Q: What does r2SCAN give for w-Al0.67Sc0.33N:Ga with Ga at 8.33% of cation sites (0 GPa, Al28Sc16Ga4N48 quasirandom supercell, single configuration, one polar domain) (remark: not checked against measurements)?
A: The C11 is 308 GPa, the C12 is 147 GPa, the C13 is 130 GPa, the C33 is 215 GPa and the C44 is 99 GPa.

Task: estimate the LAK on r²SCAN geometries result for an In atom (bonded to 6 O; 3.79 Å from the defect) at an O vacancy holding one H (charge -1; as H on metal; the missing O was bonded to 2 In and 2 Ga; nearest metals In at 2.0 Å, In at 2.3 Å, Ga at 2.3 Å, Ga at 2.3 Å and In at 2.9 Å) in amorphous mixed oxide of indium, gallium and zinc in the atomic proportions 3:2:1 (remark: such values missed their lab check, which had only other elements; a learned potential made the glass; it may ionize in a larger cell; metals trap two of the electrons, and in HSE06 such forms are almost never as stable as charge +1).
Answer: C_Q(¹¹⁵In) 215 MHz